compound  symmetry  system  functional  remark  result
gallium zinc oxide (amorphous, 5 Ga per 1 Zn)  -  O atom (bonded to 3 Ga and 1 Zn; to 2 Ga and 1 Zn without the defect; 3.84 Å from the defect) at interstitial H (charge +1; as a hydroxyl; nearest metals Ga at 2.3 Å, Ga at 2.4 Å, Ga at 2.7 Å, Ga at 2.9 Å and Ga at 3.0 Å)  DFT (r2SCAN)  not checked against measurements; a learned potential made the glass; without the cell's charged background, about 0.2 eV higher per unit of positive charge; with the core hole its sign may differ  ΔEB(O 1s, initial state) with respect to the pristine-film O average 0.14 eV; change in the atom's initial-state O 1s binding energy on introducing the defect 0.50 eV
Ge  Fd-3m, No. 227  ordered Zn-for-Ge substitution (1 per 16 Ge sites), neutral Ge15Zn cell of symmetry F-43m, in tension along [111], other stresses relaxed  DFT (PBEsol)  -  true stress σ at a tensile strain of 1% 1.01 GPa; true stress σ at a tensile strain of 2.5% 2.46 GPa; true stress σ at a tensile strain of 5% 4.74 GPa; true stress σ at a tensile strain of 7.5% 6.94 GPa; true stress σ at a tensile strain of 10% 9.00 GPa; true stress σ at a tensile strain of 12.5% 10.7 GPa
a 4-atom Nb cluster on bare θ-TaN(0001), ending in Ta  -  lowest form found, unreacted with the surface  DFT (PBEsol)  the same calculation in r2SCAN+rVV10 missed its lab check  −E_form per atom of the adsorbed cluster, relative to isolated adatoms (positive = stable) 0.70 eV; energy cost of splitting off one atom as an isolated adatom 0.98 eV; per-atom energy with the bulk metal as zero 0.40 eV; splitting energy into 2-atom + 2-atom adsorbed clusters 0.49 eV
4H-CSi  -  C self-interstitial neighboring a substitutional Mg impurity at the Si site (C_i–Mg_Si), on the quasi-cubic site of Si, net spin 1 μB at charge +1 and 0 μB at charge 0, in a metastable form at charge +1  DFT (r2SCAN)  one charge would lose its carrier to a band; such values missed their lab check  emission bandwidth at 0 K for electron capture by a center of charge +1 0.34 eV
rutile SnO2  P42/mnm  Ga on Sn's site next to interstitial H, charge +1, spin 1/2, about C1 symmetry, nucleus: Sn with 6 O at 2.00 to 2.18 Å, 2.18 Å from the atom with the most spin  DD-PBE0 on HSE06 geometries  the isotropic part lacks core polarization  a_iso(¹¹⁹Sn) 113 MHz; ¹¹⁹Sn dipolar hyperfine coupling T (A∥ = a_iso + 2T) 4.77 MHz
a-In–Ga–Zn–O with cation ratio In:Ga:Zn = 2:1:3  -  O atom (bonded to 2 In and 1 Zn; 2.92 Å from the defect) at interstitial H (charge -1; as a hydroxyl; nearest metals Zn at 2.6 Å, Zn at 2.6 Å, In at 2.6 Å, In at 2.8 Å and In at 2.8 Å)  DFT (r2SCAN)  such values missed their lab check; a learned potential made the glass; it may ionize in a larger cell; metals trap two of the electrons, and in HSE06 such forms are almost never as stable as charge +1; includes a lasting rearrangement of the glass  C_Q (e²qQ/h) of ¹⁷O 5.03 MHz; electric-field-gradient (EFG) asymmetry η 0.29
GaAs(110) surface terminated by one OH per top-layer Ga and one H per top-layer As  -  reaction O-H* + TiCl4 → O-TiCl3* + HCl (first ligand exchange), 1.35 nm² cell  r²SCAN+rVV10  this method missed its lab check on barriers; a lower path may exist  forward reaction barrier from the adsorbed state 0.64 eV; ETS relative to separated reactants -0.52 eV; Ea,rev (from adsorbed products) 0.43 eV; max(Ej − Ei) over all states i and later states j of the reaction path, including the desorbed state 0.64 eV
TiAl intermetallic  P4/mmm, No. 123  decohesion between adjacent (110) planes, L10 structure, cut between atomic planes 1.41 Å apart, with Al outermost on one side and Ti on the other  DFT (r2SCAN)  r2SCAN probably overstates the clean faces' magnetism  unrelaxed separation energy at an opening displacement of 1.05 Å 1.914 J/m2; unrelaxed separation energy at an opening displacement of 1.4 Å 2.614 J/m2; unrelaxed separation energy at an opening displacement of 1.9 Å 3.343 J/m2; unrelaxed separation energy at an opening displacement of 2.6 Å 3.882 J/m2; unrelaxed separation energy at an opening displacement of 3.6 Å 4.138 J/m2; unrelaxed cleavage energy at full separation 4.222 J/m2